First-principles data

H-covered Ge(100)-(2×1) at 1 ML (one H per dimer atom), reaction Ge-H* + ZrCl4 → Ge-ZrCl3* + HCl (ligand exchange on a hydrogen-ended surface), 1.28 nm² cell / transition-state theory on RPBE//r²SCAN+rVV10 (remark: not checked against measurements) / log10 of the reaction rate per free site in s⁻¹ from the gas at 1 Torr and 100 °C: -23.8 / log10 of the reaction rate per free site in s⁻¹ from the gas at 1 Torr and 200 °C: -18.4 / log10 of the reaction rate per free site in s⁻¹ from the gas at 1 Torr and 300 °C: -14.8 / log10 of the reaction rate per free site in s⁻¹ from the gas at 1 Torr and 400 °C: -12.3
Pd2Si (P-62m, hexagonal), Ti diffusion by exchange with a vacancy, on Pd's site, paired with a vacancy of Pd / optB86b-vdW on r²SCAN geometries (remark: not checked against measurements; activation energies built on it missed their lab check) / barrier to migration parallel to the (001) plane: 1.51 eV / E_saddle,max (solute hops) − E_min (solute–vacancy pair): 1.51 eV
single Ru atom adsorbed on monolayer 1T-PtSe2 / HSE06//r²SCAN+rVV10 (remark: the same calculation in r2SCAN+rVV10 missed its lab check on barriers; may depend on the cell and k-mesh) / hopping diffusion barrier E_hop along the lowest-barrier direction: 0.756 eV
CuAu-type GaInAs2, defect pair of Si incorporated on the In sublattice and Be incorporated on the Ga sublattice, In and Ga in alternate (001) planes (the real alloy is mostly random), charge 0, C1 symmetry, local vibrational mode: the highest of 6 / HSE06 at r²SCAN's lattice / harmonic wavenumber for a supercell of 64 lattice sites with single-k-point sampling: 473 cm^-1
2H-WSe2 (P63/mmc) with Ru on 4.17% of the W sites (6.7×10²⁰ cm⁻³), bulk layered crystal, periodic array of neutral dopants, at the undoped r2SCAN+rVV10 lattice, site symmetry mm2, no spin-orbit coupling / TASK on r²SCAN+rVV10 geometries (remark: not checked against measurements; another form is close in energy, and other methods may prefer it; one dopant per cell can't show mixed charge states) / number of free charge carriers in the host bands per impurity atom: 0.00
m-HfO2, defect pair of a Cu interstitial and Mg incorporated on the Hf sublattice, charge +2, spin 1/2, about C1 symmetry, nucleus: O with 2 Hf at 2.12 to 2.17 Å and 1 Mg at 2.15 Å, with the most spin / r²SCAN on HSE06 geometries (remark: in a test radical the isotropic part was over 25% off the all-electron value) / isotropic hyperfine interaction with the oxygen-17 nucleus: -82.8 MHz / uniaxial hyperfine constant b of the oxygen-17 nucleus (A∥ = a + 2b): -105 MHz
alpha-quartz SiO2 (P3221), P on Si's site next to a vacancy of Si, net spin 1 μB at charge -2 and 0 μB at charge -3, in a metastable form at charge -3 / HSE06 (remark: one charge is never the lowest (negative U); an unsure charge correction) / generalised configuration coordinate offset ΔQ between the -2 and -3 charge states: 7.16 amu^½ Å / maximum atomic displacement between charge states -2 and -3: 1.15 Å
bare, unpassivated (001) surface of the C54 polymorph of TiSi2, N atom (in C6H18N3Ti; bonded to 2 C and Ti) of reacted TiCp(NMe2)3 (split into C6H18N3Ti (on Si and Ti) and C5H5 (on Ti)), coverage 0.64 per nm² / r²SCAN ΔSCF on r²SCAN+rVV10 geometries (remark: not checked against measurements; the thin slab distorts; the surface is metastable, as it has a lower form; other products may be lower) / initial-state part of the N 1s shift (relative to N bonded to 2 C and Ti in gaseous TiCp(NMe2)3, after adding the adsorbate-free surface's work function): 0.66 eV
gaseous GeF3Br, name: bromotrifluorogermane / binary-encounter-Bethe (BEB) theory on G0W0 levels//ωB97X-D3(BJ) (remark: this method missed its lab check) / peak electron-impact TICS: 9.37 Å²
amorphous ternary oxide containing indium and zinc in a mole ratio of 1 to 5, Zn atom (bonded to 4 O; 2.67 Å from the defect) at an O vacancy holding one H (charge +1; as H on metal; the missing O was bonded to 4 Zn; nearest metals Zn at 1.9 Å, Zn at 2.0 Å, Zn at 2.2 Å, Zn at 2.3 Å and Zn at 2.7 Å) / r²SCAN (remark: such values missed their lab check; a learned potential made the glass) / QCC C_Q for Zn-67: 10.8 MHz / asymmetry η_Q of the quadrupole coupling tensor: 0.62
amorphous Ga-Zn oxide (Ga:Zn = 5:1), Ga atom (bonded to 4 O; 3.55 Å from the defect) at an O vacancy (charge +2; the missing O was bonded to 3 Ga; nearest metals Ga at 2.0 Å, Ga at 2.2 Å, Ga at 2.2 Å, Ga at 3.1 Å and Ga at 3.6 Å) / r²SCAN (remark: not checked against measurements; a learned potential made the glass; without the cell's charged background, about 0.2 eV higher per unit of positive charge; with the core hole its sign may differ) / initial-state Ga 1s core-level shift (CLS) from the mean Ga binding energy in the defect-free film: 0.43 eV / initial-state gallium 1s core-electron binding energy minus that of the same atom without the defect: 0.29 eV
diamond (C), Y substitutional, charge +2, spin 3/2, about C3v symmetry, nucleus: Y with 12 C at 2.00 to 2.61 Å, part of the defect, 2.0 Å from the atom with the most spin / HSE06 (remark: hardly checked against measurements for such a metal; the ground state is unsure; the orbital term is left out, and may be large; the isotropic part lacks core polarization) / isotropic HFCC of ⁸⁹Y: -188 MHz / ⁸⁹Y dipolar hyperfine coupling constant T (A∥ = A_iso + 2T): 4.45 MHz